First-principles data

With r2SCAN, we obtain for P on Si's site next to interstitial N in 4H-SiC (space group P63mc) (4H polytype, charge 0, Cs symmetry, atom: the defect's N, with 1 C, 1 P and 1 Si as neighbours) an on-site force constant (stiffest axis, with all other atoms held) of 73.2 eV/Å², an on-site force constant (middle axis, with all other atoms held) of 25.7 eV/Å² and an on-site force constant (softest axis, with all other atoms held) of 4.30 eV/Å².

Calculations on C on Si's site next to N on O's site in alpha-quartz SiO2 (space group P3221) (charge -1, C1 symmetry, atom: the defect's N, with 1 C and 1 Si as neighbours) with r2SCAN (remark: the structure may be metastable in r2SCAN) yield an on-site force constant (stiffest axis, with all other atoms held) of 77.5 eV/Å², an on-site force constant (middle axis, with all other atoms held) of 15.4 eV/Å² and an on-site force constant (softest axis, with all other atoms held) of 8.32 eV/Å².

With r2SCAN, we obtain for Si on Hf's site next to Si on Hf's site in HfO2 (space group Pca21) (charge 0, C1 symmetry, atom: the defect's Si with the shorter distance to its nearest O, with 5 O as neighbours) an on-site force constant (stiffest axis, with all other atoms held) of 32.3 eV/Å², an on-site force constant (middle axis, with all other atoms held) of 26.2 eV/Å² and an on-site force constant (softest axis, with all other atoms held) of 16.1 eV/Å².